DFT results

When an Ga3-coordinated S that takes the place of an N dangling-bond atom near the interface of SiO₂ deposited on polar-face Al₀.₂₅Ga₀.₇₅N (1.1 Å into the Al0.25Ga0.75N from interface 2, the N face, (000-1), of Al0.25Ga0.75N against SiO2) is calculated with HISS (remark: one site in one model; not checked against measurements), the passivation reaction energy (negative if exothermic) exchanging atoms with orthorhombic S8 and N2 molecules (Fermi level at mid-gap of Al0.25Ga0.75N) is -1.56 eV.